Simulation summary

r2SCAN meta-GGA run on magnesium tin nitride in Cm, No. 8, at the lattice parameters of MgGeN2 finished: average nearest-neighbor distance = 1.949 Å, avg. NN distance at the Sn site (4 neighbors) = 1.993 Å
PBEsol+U+SOC run on SrPtSn2Si in I4mm, No. 107 finished: calculated Eg = 0.0 eV